Simulation summary

compound & case & method & remark & log10 of the forward rate constant in s⁻¹ at 200 °C, per site at unit coverages & log10 of the forward rate constant in s⁻¹ at 300 °C, per site at unit coverages & log10 of the forward rate constant in s⁻¹ at 400 °C, per site at unit coverages \\
\hline
reaction Ir(MeCp)(chd)* + O* → Ir(cyclo[C(CH2)CHCHCHCH])(chd)* + OH* on Ir(211) precovered with 7.7 O per nm² & 1.82 nm² cell, chd: 1,3-cyclohexadiene & harmonic transition-state theory on r2SCAN+rVV10//rev-vdW-DF2 & the same calculation in rev-vdW-DF2 missed its lab check on clean surfaces' barriers; an adsorbate's ring lies on the surface, and has nearly left its metal; an adsorbed state may be short-lived; the barrier may be too low, as DFT didn't follow the whole path; may be too fast, as any rise to the separated fragments isn't counted & 5.3 & 6.5 & 7.3 \\
the reaction Ru(dmbd)(CO)3* + O* → Ru(CO)3* + CH3C(CH2)C(CH3)CH2O* on Ru(10-15) precovered with 5.9 O per nm² & 1.69 nm² cell, dmbd: 2,3-dimethylbutadiene & harmonic transition-state theory on r2SCAN+rVV10//rev-vdW-DF2 & the same calculation in rev-vdW-DF2 missed its lab check on clean surfaces' barriers; the layer rearranges into a higher form than its reference, and a lower one may exist; the search may have missed a lower arrangement of the layer; only an estimate, as no saddle converged; may be too fast, as any rise to the separated fragments isn't counted & -9.3 & -4.6 & -1.4 \\